DFT results

When LiB6N4 in P-3m1, No. 164 is calculated with r2SCAN (remark: the magnetic order is undecided), the largest atomic moment is 0.06 μB, the magnetisation is 0.04 T and the size of the spin polarisation at Fermi level is 6 %.
When Ac3Th5O14 in R-3m is calculated with r2SCAN (remark: the magnetic order is undecided), the largest atomic moment is 0.02 μB, the magnetisation is 0.03 T and the size of the spin polarisation at Fermi level is 46 %.